- surface-bound Al(N(CH3)2)2F on Al3Ti(110) with aluminum termination: rev-vdW-DF2 adsorption-induced change in zero-point energy 0.03 eV, net Bader charge of the adsorbate -1.27 e, ΔΦ (after minus before adsorption) at one adsorbate per 1.4 nm² -0.73 eV, maximum harmonic vibrational wavenumber of the adsorbate 3031 cm^-1
- HF on Al-terminated Al3Ta(110): rev-vdW-DF2 adsorption-induced change in zero-point energy 0.02 eV, net Bader charge of the adsorbate -0.12 e, ΔΦ (after minus before adsorption) at one adsorbate per 1.4 nm² 0.39 eV, maximum harmonic vibrational wavenumber of the adsorbate 3465 cm^-1